Calculated properties

| Formula | Symmetry | System | Theory | Remark | Substitution energy E_sub [eV] |
|---|---|---|---|---|---|
| Rb2PoBr6 | Fm-3m | In substituting for Po, 1 in 4 | vdW-DF2 | doubtful: it includes the strain energy of another functional's geometry | -0.20 |
| intermetallic AgSn₅ | Fmmm | Cd on the Ag site (Cd_Ag), 1 in 4 | HSE06 hybrid DFT | - | 0.18 |
| 1T-hafnium(IV) telluride | P3̄m1 | Zn on the Hf site (Zn_Hf), 1 in 9 | rVV10 | - | 2.60 |
| silver bismuth oxide (Ag₂BiO₃) | Pnn2 | Zn on the Ag site (Zn_Ag) (3-fold site), 1 in 8 | GGA-PBEsol | - | -1.94 |
| CdZnGeO4 | Imma | In substituting for Zn, 1 in 4 | PET-MAD-S 1.6+D3(BJ) (machine-learned potential) | - | 0.08 |
| yttrium scandium aluminum nitride (Y₂ScAlN₄) | C2/m | La on the Y site (La_Y), 1 in 8 | HSE06 hybrid DFT | doubtful: the cells may differ in a second way, such as a distortion that only some of them made, so their differences needn't come from the stated change | 1.73 |
| potassium scandium sulfide (KScS₂) | R3̄m | P on the S site (P_S), 1 in 14 | r²SCAN+D3(BJ)-ATM | - | 3.54 |
| SrHfO₃ (strontium hafnium oxide) | Cmcm | Y on the Sr site (Y_Sr) (8-fold site), 1 in 8 | r2SCAN meta-GGA | - | 1.69 |